Calculated properties

Q: What does r2SCAN meta-GGA give for the cubic dititanium carbide (100) surface?
A: The adsorption energy of F by r2SCAN is -2.644 eV.

Task: estimate the r2SCAN meta-GGA result for the ZrIn (101) surface (P4/mmm) (slab: large).
Answer: adsorption energy of F by r2SCAN -2.33 eV